Calculated properties

1. RuAg6Ir2 in Immm: r2SCAN density of states within about 0.4 eV of the Fermi energy 0.819 states/eV per atom
2. VMo$_{4}$Si$_{10}$ in I4/mmm, Sb atom occupying a Si lattice site ($\mathrm{Sb_{Si}}$) (site 5 of 5), with 10% antimony: rev-vdW-DF2 density of states within about 0.4 eV of the Fermi energy 0.203 states/eV per atom
3. Hf4AlC2Te in P-6m2, neutral Hf vacancy (site 1 of 2), 32-atom cell: MGGAC density of states within about 0.4 eV of the Fermi energy 0.297 states/eV per atom
4. CrVO4-type PVO$_{4}$ in Cmcm, neutral vanadium vacancy ($\mathrm{Vac_{V}}$), supercell of 36 atoms: PBEsol (remark: not the ground state) density of states within about 0.4 eV of the Fermi energy 0.371 states/eV per atom, spin polarization near the Fermi level 99.75 %, net spin magnetic moment per cell 7 μB, largest atomic spin magnetic moment 1.359 μB
5. Ba$_{2}$PtCu in R3m, K atom occupying a Ba lattice site (KBa) (site 1 of 2), site fraction 1/14: HSE06 density of states within about 0.4 eV of the Fermi energy 0.563 states/eV per atom
6. fluorite-type PtAl2 in Fm-3m: LAK density of states within about 0.4 eV of the Fermi energy 0.372 states/eV per atom
7. Hf2TaSn2Se10 in C2/m, neutral Se vacancy (next to 2 Hf and 1 Sn), 45-atom cell: r2SCAN+D3(BJ) (remark: doubtful: the cells may differ in a second way, such as a distortion that only some of them made, so their differences needn't come from the stated change) density of states within about 0.4 eV of the Fermi energy 0.208 states/eV per atom
8. AgCu$_{2}$MnSe$_{4}$ in I$\bar{4}$2m, Pb atom occupying a Mn lattice site (PbMn), site fraction 1/4: SOGGA11 density of states within about 0.4 eV of the Fermi energy 0.680 states/eV per atom, spin polarization near the Fermi level 16.65 %, net spin magnetic moment per cell 7.414 μB, largest atomic spin magnetic moment 3.465 μB
9. NbSnS$_{2}$Se$_{2}$ in P$\bar{3}$m1, Bi atom occupying a Sn lattice site (BiSn), site fraction 1/4: optB88-vdW density of states within about 0.4 eV of the Fermi energy 0.387 states/eV per atom
10. Mg7In2Ga in P3m1, neutral Mg vacancy (next to 3 Ga, 3 In and 8 Mg), 40-atom cell: PBEsol density of states within about 0.4 eV of the Fermi energy 0.361 states/eV per atom
11. MnFe$_{5}$Pt$_{2}$Ni$_{8}$ in P1: r2SCAN density of states within about 0.4 eV of the Fermi energy 0.639 states/eV per atom, spin polarization near the Fermi level -52.38 %, largest atomic spin magnetic moment 3.660 μB, alloy formation enthalpy from the C2/m parent compounds Fe$_{3}$PtNi$_{4}$ and Mn$_{3}$PtNi$_{4}$ 7.282 meV atom⁻¹
12. PdIn in C2/m, neutral In vacancy (next to 5 In and 6 Pd), 30-atom cell: HSE06 density of states within about 0.4 eV of the Fermi energy 0.328 states/eV per atom
13. BaIr$_{2}$O$_{6}$ in P$\bar{3}$1m, neutral O vacancy (VO), supercell of 27 atoms: PBEsol density of states within about 0.4 eV of the Fermi energy 0.609 states/eV per atom
14. Au$_{3}$SnSb$_{2}$ in Fmmm: AM05 density of states within about 0.4 eV of the Fermi energy 0.420 states/eV per atom
15. Li$_{3}$BaNb$_{4}$O$_{12}$ in Im$\bar{3}$, Au atom occupying a Li lattice site (AuLi), site fraction 1/6: HSE06 density of states within about 0.4 eV of the Fermi energy 0.126 states/eV per atom
16. Hf2CuGa in Fm-3m, Co substituting for Cu, 12.5% Co: r2SCAN density of states within about 0.4 eV of the Fermi energy 0.422 states/eV per atom, spin polarization near the Fermi level 1.90 %, net spin magnetic moment per cell 2.221 μB, largest atomic spin magnetic moment 1.797 μB
17. TiIrCoAl in F$\bar{4}$3m, Ru atom occupying an Ir lattice site (RuIr), site fraction 1/8: r2SCAN density of states within about 0.4 eV of the Fermi energy 0.284 states/eV per atom, spin polarization near the Fermi level 93.26 %, net spin magnetic moment per cell 7 μB, largest atomic spin magnetic moment 1.250 μB
18. Pt6ZnSb in P4/mmm, neutral Pt vacancy (next to 8 Pt, 2 Sb and 2 Zn), 32-atom cell: HSE06 density of states within about 0.4 eV of the Fermi energy 0.360 states/eV per atom
19. Hf$_{6}$O in C2/m, S atom occupying an O lattice site (SO), site fraction 1/4: PBEsol density of states within about 0.4 eV of the Fermi energy 0.663 states/eV per atom
20. HfCo$_{4}$Ge$_{6}$ in I$\bar{4}$2m: PBEsol density of states within about 0.4 eV of the Fermi energy 0.524 states/eV per atom, Voigt–Reuss–Hill shear modulus 64.55 GPa, E$_{Hill}$ 170.4 GPa, elastic stiffness c11 267.6 GPa, elastic stiffness c12 88.58 GPa, elastic stiffness c13 106.2 GPa
21. Sn2PSe2 in C2/m: OFR2 density of states within about 0.4 eV of the Fermi energy 0.256 states/eV per atom
22. Heusler HfCo$_{2}$Al: PBEsol density of states within about 0.4 eV of the Fermi energy 0.546 states/eV per atom, spin polarization near the Fermi level 32.43 %, largest atomic spin magnetic moment 0.561 μB
23. WMn$_{2}$ in P6$_{3}$/mmc, Fe atom occupying a Mn lattice site (FeMn) (site 1 of 2), site fraction 1/24: LDA density of states within about 0.4 eV of the Fermi energy 1.245 states/eV per atom
24. Zr$_{6}$PtGe$_{2}$ in P31m, neutral Zr vacancy (VZr) (4-fold site), supercell of 27 atoms: r2SCAN density of states within about 0.4 eV of the Fermi energy 0.883 states/eV per atom
25. MgTi$_{2}$Pt$_{2}$CuZn$_{2}$ in P$\bar{4}$m2: optB88-vdW density of states within about 0.4 eV of the Fermi energy 0.571 states/eV per atom
26. TaWMoP$_{3}$ in R3, neutral W self-interstitial ($\mathrm{W_{i}}$), supercell of 24 atoms: HSE06 density of states within about 0.4 eV of the Fermi energy 0.338 states/eV per atom
27. Ti$_{6}$CO$_{2}$ in Pnnm, neutral C vacancy (VC), supercell of 36 atoms: HSE12s density of states within about 0.4 eV of the Fermi energy 0.441 states/eV per atom
28. AuCu$_{2}$InS$_{4}$ in I$\bar{4}$2m, neutral Cu vacancy (VCu), supercell of 32 atoms: rev-vdW-DF2 (remark: doubtful: the average over energy may be far from the value at the Fermi level itself, and can even change the other way) density of states within about 0.4 eV of the Fermi energy 0.622 states/eV per atom
29. WMo2VSe8 in Pmm2, neutral Se vacancy (next to 1 Mo and 2 V), 24-atom cell: r2SCAN+rVV10 density of states within about 0.4 eV of the Fermi energy 0.248 states/eV per atom, spin polarization near the Fermi level 23.25 %, net spin magnetic moment per cell 2.05 μB, largest atomic spin magnetic moment 1.355 μB
30. SrRh$_{2}$As$_{2}$ in P2$_{1}$/c, (001) surface, t$_{film}$ = 12.6 Å: r2SCAN density of states within about 0.4 eV of the Fermi energy 0.372 states/eV per atom
31. HfTe$_{3}$ in P2$_{1}$/m, Ta atom occupying a Hf lattice site (TaHf), site fraction 1/8: rVV10 density of states within about 0.4 eV of the Fermi energy 0.308 states/eV per atom
32. Ti4Co7Ge6 in Im-3m, As substituting for Ge, 1 in 12: vdW-DF2 density of states within about 0.4 eV of the Fermi energy 0.848 states/eV per atom